Simulation summary

| Formula | Space group | System | Functional | Remark | Result |
|---|---|---|---|---|---|
| ZrTi5N6(131) | C2/m | - | the study of adsorption in HSE06+D4 (starting from r2SCAN's structures) | - | ΔE_ads of H (HSE06-D4) -0.19 eV; energy of adsorption of OH from the D4-corrected HSE06 hybrid functional -1.67 eV; E_ads(H) − E_ads(OH) (HSE06+D4) 1.47 eV |
| ThPSe | P4/nmm | (001) surface | the study of adsorption in HSE06+D4 (starting from r2SCAN's structures) | - | ΔE_ads of H (HSE06-D4) 1.18 eV |
| BaYCuTe3 | Cmcm | (130) surface | the study of adsorption in HSE06+D4 (starting from r2SCAN's structures) | - | ΔE_ads of H (HSE06-D4) 1.20 eV |
| zinc-blende CoO(110) | - | - | the study of adsorption in HSE06+D4 (starting from r2SCAN's structures) | - | ΔE_ads of H (HSE06-D4) 0.22 eV |
| MgRh3(101) | Imm2 | - | the study of adsorption in HSE06+D4 (starting from r2SCAN's structures) | on one of two sides that nearly tie | ΔE_ads of H (HSE06-D4) -0.90 eV |
| Zr3BiTe(001) | P2_1/m | - | the study of adsorption in HSE06+D4 (starting from r2SCAN's structures) | - | ΔE_ads of H (HSE06-D4) -0.89 eV |
| CaB2C6(010) | Fmm2 | - | the study of adsorption in HSE06+D4 (starting from r2SCAN's structures) | - | ΔE_ads of H (HSE06-D4) -0.21 eV |
| Zr3Te2S4 | P-3m1 | (0001) surface, slab: large | the study of adsorption in HSE06+D4 (starting from r2SCAN+rVV10's structures) | - | ΔE_ads of H (HSE06-D4) 0.95 eV |